Calculated properties

| compound | space group | theory | density [g/cm³] | energy above competing phases [meV/atom] |
|---|---|---|---|---|
| triclinic LiCr(PO$_{4}$)F | P$\bar{1}$ | r²SCAN+U | 3.40 | -21 |